Simulation summary

compound & symmetry & system & functional & remark & result \\
\hline
MgV2O6 & C2/m, #12 & neutral Mg antisite on the vanadium site, 27 atoms per supercell & SCAN & - & net spin moment of the cell 1 μB; largest spin moment on one atom 0.417 μB \\
MoF3 & R-3c, #167 & substitutional W on the Mo site, 1 out of 8 & rev-vdW-DF2 & - & net spin moment of the cell 0.000 μB; largest spin moment on one atom 2.424 μB \\
Ga3V3N8 & Pm, #6 & substitutional Si on the N site (site 3 of 8), 1 out of 16 & PBEsol & - & net spin moment of the cell 3 μB \\
melilite-type Ba2ZnGe2O7 & - & substitutional Ga on the Ge site, 1 out of 4 & r²SCAN & - & net spin moment of the cell 1 μB; largest spin moment on one atom 0.189 μB \\
Ge3Si3N8 & P-6 & neutral Ge vacancy, 28-atom cell & PBEsol & doubtful: the moment doesn't fit the electron count, so bands are partly filled on this k-mesh & net spin moment of the cell 3.185 μB; largest spin moment on one atom 0.527 μB \\
In3Ga2PAs4 & Cm & neutral In vacancy (next to 3 As and 1 P), 30-atom cell & LDA & doubtful: the moment doesn't fit the electron count, so bands are partly filled on this k-mesh & net spin moment of the cell 0.682 μB; largest spin moment on one atom 0.061 μB \\
InGaTe2 & P-6m2, #187 & substitutional Cl on the Te site (next to 3 Ga), 1 out of 16 & PBE+D3 & doubtful & net spin moment of the cell 0.001 μB; largest spin moment on one atom 0.000 μB \\
Hf2ZrTiO8 & Pm, #6 & substitutional N on the O site (site 1 of 8), 1 out of 16 & PBE & - & net spin moment of the cell 1 μB \\
InGa3Al2P6 & R3 & neutral Ga-on-P antisite (site 3 of 4), 24-atom cell & WC & doubtful & net spin moment of the cell 0.145 μB; largest spin moment on one atom 0.036 μB \\
KBBF (KBe2BO3F2) & R32, #155 & neutral B vacancy, 36 atoms per supercell & PBEsol & - & net spin moment of the cell 3 μB; largest spin moment on one atom 0.515 μB \\
LiCaP & P31m, #157 & neutral P vacancy (next to 3 Ca and 6 Li), 27 atoms per supercell & TPSS & - & net spin moment of the cell 1 μB; largest spin moment on one atom 0.040 μB \\
Y2Ga2AlInN6 & P1, #1 & neutral N vacancy (site 6 of 6), 36 atoms per supercell & r²SCAN & - & net spin moment of the cell 1 μB; largest spin moment on one atom 0.090 μB \\
ZrTi3O8 & C222, #21 & substitutional Ta on the Ti site (site 1 of 2), 1 out of 9 & PBEsol & doubtful & net spin moment of the cell 0.333 μB; largest spin moment on one atom 0.049 μB \\
elpasolite K2NaAlF6 & - & neutral K vacancy, 40 atoms per supercell & PBEsol & - & net spin moment of the cell 0.977 μB; largest spin moment on one atom 0.038 μB \\
In6AlP3Sb4 & Cm, #8 & substitutional Si on the In site (site 4 of 6), 1 out of 18 & LDA & doubtful & net spin moment of the cell 0.000 μB; largest spin moment on one atom 0.000 μB \\
ScAlN2 & P3m1, #156 & neutral interstitial Al, 36 atoms per supercell & PBEsol & doubtful & net spin moment of the cell 1 μB \\
hexagonal ZnS & - & neutral Li interstitial, 36 atoms per supercell & PBE & doubtful & net spin moment of the cell 0.069 μB; largest spin moment on one atom 0.002 μB \\
Pb3ZrTi2O9 & Pm & Nb substituting for Ti (5-fold site), 1 in 4 & PBEsol & doubtful & net spin moment of the cell 0.332 μB; largest spin moment on one atom 0.084 μB \\
Zn3TeO6 & R3, #146 & substitutional Fe on the Zn site (site 1 of 3), x_Fe = 16.7% & LAK & doubtful: the moment doesn't fit the electron count, so bands are partly filled on this k-mesh & net spin moment of the cell 4.106 μB; largest spin moment on one atom 3.916 μB \\
alpha-CaAlF5 & - & neutral Al vacancy, 28 atoms per supercell & optB88-vdW & - & net spin moment of the cell 3 μB; largest spin moment on one atom 0.647 μB \\
In3GaTe2Se2 & P3m1, #156 & substitutional P on the Se site (next to 3 Ga), 1 out of 8 & LDA & doubtful & net spin moment of the cell 0.215 μB; largest spin moment on one atom 0.021 μB \\
Ba2ZrSnO6 & P4/mmm & Cl substituting for O (next to 1 Sn and 1 Zr), 1 in 24 & PBEsol & doubtful & net spin moment of the cell 0.169 μB; largest spin moment on one atom 0.008 μB \\
Bi2Te3 & - & Si substituting for Bi in a sheet, 12.5% Si & PBEsol & doubtful: the moment doesn't fit the electron count, so bands are partly filled on this k-mesh & net spin moment of the cell 0.778 μB; largest spin moment on one atom 0.103 μB \\
geikielite (MgTiO3) & - & substitutional Sb on the Mg site, 1 out of 8 & r²SCAN & - & net spin moment of the cell 1 μB; largest spin moment on one atom 0.124 μB \\
Ni2SbPS6 & P31m & neutral Ni vacancy, 30-atom cell & rev-vdW-DF2 & doubtful & net spin moment of the cell 0.476 μB; largest spin moment on one atom 0.078 μB \\
InGaSeTe & P-6m2, #187 & substitutional As on the Te site, 1 out of 8 & PBE+D3(BJ) & doubtful: the moment doesn't fit the electron count, so bands are partly filled on this k-mesh & net spin moment of the cell 0.555 μB; largest spin moment on one atom 0.043 μB \\
Mg2SnSiN4 & C2, #5 & substitutional Al on the Si site, 1 out of 4 & PBEsol & - & net spin moment of the cell 0.999 μB; largest spin moment on one atom 0.135 μB \\
Na3SbO3 & I-43m & neutral Li interstitial, 28-atom cell & RPBE & - & net spin moment of the cell 0.999 μB; largest spin moment on one atom 0.027 μB \\
MgNb2O6 & P-42_1m, #113 & substitutional W on the Nb site (site 1 of 2), 1 out of 8 & PBEsol & - & net spin moment of the cell 1 μB \\
La4Ti3O12 & R-3 & Zr substituting for La (6-fold site), 1 in 8 & PBE & doubtful & net spin moment of the cell 1 μB; largest spin moment on one atom 0.250 μB \\
WHfO4 & Cmmm, #65 & substitutional Cr on the W site, 1 out of 4 & PBE & - & net spin moment of the cell 2.655 μB; largest spin moment on one atom 2.912 μB \\
TiSnS4 & P-3m1, #164 & substitutional Br on the S site (next to 3 Ti), doped at 1 in 16, biaxially strained by -1.2% in the (0001) plane & PBE+D3(BJ) & doubtful & net spin moment of the cell 0.111 μB; largest spin moment on one atom 0.026 μB \\